Simulation summary

elementary step BH₃(ad) → BH₂(ad) + H(ad) on acac-modified Ir(111) (ligand density 1.9 nm⁻²), 1.61 nm² cell, acac: acetylacetonate by r2SCAN+rVV10//rev-vdW-DF2 (remark: not checked against measurements) => Δ_rE for separately adsorbed species 0.00 eV
Au (Fm-3m), isolated 1.19 nm thick (111) slab, 5 atomic layers, with 6.8 H atoms/nm² adsorbed in an ordered layer on the top face, 300 K, current along [1-21] by PBEsol + non-self-consistent spin-orbit coupling on rescaled r2SCAN geometries (remark: not checked against measurements) => ballistic conductance per unit width at E − E_F = -0.2 eV 10.7 G₀/nm, ballistic conductance per unit width at E − E_F = -0.1 eV 10.2 G₀/nm, ballistic conductance per unit width at E − E_F = +0.1 eV 10.5 G₀/nm, ballistic conductance per unit width at E − E_F = +0.2 eV 11.1 G₀/nm
amorphous In-Ga-Zn oxide (In:Ga:Zn = 3:1:2), O atom (bonded to 1 In and 4 Zn; 2.88 Å from the defect) at an O vacancy holding two H (charge 0; as two H on metals; the missing O was bonded to 2 In, 1 Ga and 1 Zn; nearest metals In at 2.0 Å, In at 2.2 Å, Ga at 2.3 Å, Zn at 2.8 Å and Ga at 3.3 Å) by HSE06 on r2SCAN geometries (remark: such values missed their lab check; a learned potential made the glass; includes a lasting rearrangement of the glass) => NQCC C_Q for ¹⁷O 1.25 MHz
Cd single atom + V_S(top) + V_S(bottom), nearest pair, in free-standing 1T-HfS₂ monolayer, where it lands by r2SCAN+rVV10 (remark: this method missed its lab check) => normal distance to the central plane of the 2D layer 2.06 Å